Simulation summary

Formula  Space group  Method  Remark  Result
francium nickel chloride (Fr2NiCl4)  #139  r2SCAN+U+rVV10  -  magnetic moment 0.0 μB/atom
monoclinic dibarium magnesium disilicate  -  DFT (r2SCAN)  -  electron mass (along b) 0.42 m_e; electron mass (at 14° from c) 0.49 m_e; electron mass (at 14° from the normal to the bc plane) 0.52 m_e
Ti12NiZn3 intermetallic  #123  DFT (r2SCAN)  -  nearest neighbours (Ti–Ni) 2.75 Å; nearest neighbours (Ti–Ti) 2.75 Å; nearest neighbours (Ti–Zn) 2.83 Å
Ag2ZnSbS4  #82  hybrid DFT (HSE06)  -  calculated band gap 0.0 eV
MgZrAgZn intermetallic  #216  DFT (r2SCAN)  -  colour CIELAB (L*) 77; colour CIELAB (a*) 0.00; colour CIELAB (b*) -1; colour CIELAB (C*) 1
Rb2SnF6  P-3m1  DFT (r2SCAN)  -  electron mass (in the ab plane) 0.66 m_e; electron mass (along c) 0.72 m_e
sodium thallium neptunium chloride (NaTlNpCl6)  #163  hybrid DFT (HSE06)  -  calculated least direct gap 3.09 eV
Ba3Sr5Cu5Co3O24  P1  r2SCAN+U  -  volume 12 Å³/atom
magnesium palladium phosphide (MgPd5P2)  #71  DFT (r2SCAN)  -  bulk modulus 127 GPa
radium lanthanum iron oxide (RaLa2Fe2O7)  #139  r2SCAN+U  -  electron mass (in the ab plane) 21 m_e; electron mass (along c) 24 m_e
La2NiZn  P21/m  DFT (r2SCAN)  -  electrons per atom (filled shells, Zn 3d) 9.9; band centre from the Fermi level (filled shells, Zn 3d) -7.33 eV
Ca8MgPt2 intermetallic  #12  DFT (r2SCAN)  -  unscreened plasma energy of free electrons 2.68 eV; least unscreened plasma energy over polarisations 2.54 eV; lowest plasmon 9.36 eV; plasmonic quality −ε1/ε2 at 633 nm 1.1; sunlight absorbed by an opaque piece 33 %; daylight through a 10 nm film 51 %
scandium palladium silicide (Sc3Pd7Si4)  #12  DFT (r2SCAN)  -  formation energy -0.9 eV/atom
Sn2SeS  #11  r2SCAN+rVV10 shifted to the HSE06 gap  -  calculated onset above band gap 0.55 eV; onset of direct absorption at 10 per μm 1.86 eV; direct absorption at 589 nm 19 per μm; efficiency of an ideal solar cell 0.5 μm thick by direct absorption 17.7 %
yttrium aluminum carbide (Y3AlC3)  #51  r2SCAN+rVV10  -  elastic constant (C44) 54.4 GPa; elastic constant (C55) 53.5 GPa; elastic constant (C66) 52.2 GPa
RbAg2OsBr8  P-1  r2SCAN+rVV10  -  mean Bader charge (Rb) 0.87 e; mean Bader charge (Ag) 0.56 e; mean Bader charge (Os) 1.16 e; mean Bader charge (Br) -0.39 e
SrAgPoF  #129  r2SCAN shifted to the HSE06 gap  -  refractive index at long wavelengths 2.67; electronic permittivity 7.14; refractive index at 589 nm 2.93; birefringence at long wavelengths 0.084; birefringence at 589 nm 0.065; onset of direct absorption at 1 per μm 1.32 eV
Pd6AuIn intermetallic  #187  DFT (r2SCAN)  -  interband ε2 (3 eV) 11; interband ε2 (5 eV) 5.5
Ag2Bi2SeS3  #44  DFT (r2SCAN)  -  electron mass (along b) 0.061 m_e; electron mass (along a) 0.42 m_e; electron mass (along c) 1.4 m_e
Y2Rh2Ir3B4  Fmmm  DFT (r2SCAN)  -  nearest neighbours (Ir–B) 2.11 Å; nearest neighbours (Rh–B) 2.24 Å; nearest neighbours (Y–B) 2.96 Å
C5H8IN3  #14  r2SCAN+rVV10  -  distance to the next valence band 0.00 eV
zinc iron indium oxide (Zn3FeInO6)  #160  r2SCAN+U  -  electron density of states mass 0.84 m_e; effective density of conduction states at 300 K 1.9e+19 per cm³; distance to the next conduction band of its spin 0.48 eV; hole mass 2.3 m_e; hole density of states mass 4.2 m_e; effective density of valence states at 300 K 2.2e+20 per cm³
Ta4SiSe8  F-43m  DFT (r2SCAN)  -  states at the Fermi level 0.64 per eV per atom
CsPbPS4  #62  r2SCAN+rVV10  -  mean Bader basin volume (Cs) 38.0 Å³; mean Bader basin volume (Pb) 23.6 Å³; mean Bader basin volume (P) 9.7 Å³; mean Bader basin volume (S) 30.4 Å³
C19H15BrN2O  P-1  r2SCAN+rVV10  -  electron mass (at 12° from the normal to the ab plane) 1.8 m_e; electron mass (at 17° from b) 22 m_e; electron mass (at 5° from a) 23 m_e
Ni3Ir2Ga3 intermetallic  #65  DFT (r2SCAN)  -  electrons per atom (filled shells, Ni 3d) 8.8; band centre from the Fermi level (filled shells, Ni 3d) -1.77 eV; electrons per atom (filled shells, Ir 5d) 8.1; band centre from the Fermi level (filled shells, Ir 5d) -3.14 eV; electrons per atom (filled shells, Ga 4s) 1.1; band centre from the Fermi level (filled shells, Ga 4s) -7.76 eV
K2Cd(SeO4)2·2H2O  #2  DFT (r2SCAN)  -  electron density of states mass 0.51 m_e; effective density of conduction states at 300 K 9.1e+18 per cm³; distance to the next conduction band 1.40 eV; hole mass 7.2 m_e; hole density of states mass 5.9 m_e; effective density of valence states at 300 K 3.6e+20 per cm³
Gd4N2SeS2  #12  DFT (r2SCAN)  -  electrons per atom (filled shells, Gd 5d) 1.6; band centre from the valence band top (filled shells, Gd 5d) -2.26 eV; electrons per atom (filled shells, Gd 4f) 7.1; band centre from the valence band top (filled shells, Gd 4f) -3.78 eV; electrons per atom (filled shells, N 2p) 4.0; band centre from the valence band top (filled shells, N 2p) -1.33 eV
La8CuGa2  C2/m  DFT (r2SCAN)  -  unscreened plasma energy of free electrons 2.22 eV; least unscreened plasma energy over polarisations 1.83 eV; lowest plasmon 10.97 eV; plasmonic quality −ε1/ε2 at 633 nm 0.36; sunlight absorbed by an opaque piece 34 %; daylight through a 10 nm film 19 %
Y4Pd12Zn intermetallic  #229  DFT (r2SCAN)  -  electrons per atom (filled shells, Y 4d) 1.9; band centre from the Fermi level (filled shells, Y 4d) -2.89 eV; electrons per atom (filled shells, Pd 4d) 9.4; band centre from the Fermi level (filled shells, Pd 4d) -2.92 eV; electrons per atom (filled shells, Zn 3d) 10; band centre from the Fermi level (filled shells, Zn 3d) -7.19 eV
CsYGeBr6  #149  r2SCAN+rVV10  -  field gradient Vzz (Cs) -4.00 ×10²¹ V/m²; field gradient's asymmetry (Cs) 0.00; quadrupole coupling size (Cs) 0.332 MHz; highest NQR line (Cs) 0.071 MHz; field gradient Vzz (Y) -0.133 ×10²¹ V/m²; field gradient's asymmetry (Y) 0.00
Ba6Rh2PdAu  R3  DFT (r2SCAN)  metallic, and in good metals electrons carry most of the heat  bulk over shear modulus 2.91; longitudinal sound speed 2.56 km/s; transverse sound speed 1.24 km/s; mean sound speed 1.39 km/s; Debye temperature 123 K; minimum lattice thermal conductivity 0.24 W/(m K)